Compound	Space group	Method	Remark	E_f [eV per atom]
As3 Ga2 In3 P2	No. 160	hybrid DFT (HSE06)	-	-0.36
Mn1 O6 Pd2	No. 162	rVV10	-	-0.92
Au3 Ni2 Ti3	No. 189	hybrid DFT (HSE06)	-	-0.42
MgY2Ag	P4mm	DFT (r2SCAN)	-	-0.11
Mg3Cu3S4Te2	P3m1	r2SCAN+SOC	-	-0.64
RuNiSn4	R-3m	BEEF-vdW	-	-0.09
Mg1 Sn2	No. 12	hybrid DFT (HSE06)	doubtful: it includes the strain energy of another functional's geometry	0.03
chalcopyrite AgTlSe2	No. 122	DFT (PBEsol)	-	-0.15
Ga3 Ru2 Y1	No. 191	OFR2	-	-0.44
ordered Mg0.5Zn1.5Pt	No. 191	hybrid DFT (HSE06)	-	-0.58
ordered Mg0.75Zn0.25Te	No. 25	hybrid DFT (HSE06)	-	-0.93
F4 K2 O1 S1 Te1	No. 8	hybrid DFT (HSE06)	doubtful: it includes the strain energy of another functional's geometry	-1.89
Ag3 Al1 Au3 Ga2 Y3	No. 44	TM	doubtful: it includes the strain energy of another functional's geometry	-0.48
Ge1 Mg4 Pd2 Sn1	No. 187	optB88-vdW	doubtful: it includes the strain energy of another functional's geometry	-0.41
Cu2 Mg1 Pt1	No. 123	DFT (r2SCAN)	-	-0.39
Lu2Mn3NiSi4	C222	DFT (PBEsol)	-	-0.69
Mn2N	Pnnm	DFT (PBEsol)	-	-0.41
Ga7 Zr1	No. 225	PET-MAD-S 1.6 (machine-learned potential)	-	-0.21
Hf3 Se2	No. 139	r2SCAN-L	doubtful: it includes the strain energy of another functional's geometry	-0.99
Au1 Mg4 Zr1	No. 191	DFT (r2SCAN)	-	-0.12
As2 B1 Ti6	No. 189	DFT (PBEsol)	-	-0.87
Br3 Fr2 I2 Na3	No. 12	DFT (r2SCAN)	-	-1.82
Hg1 Li2 Mg1 N2	No. 160	BEEF-vdW	-	-0.11
Mg2RuPtCu4	I4/mmm	MS-B86bl	-	-0.11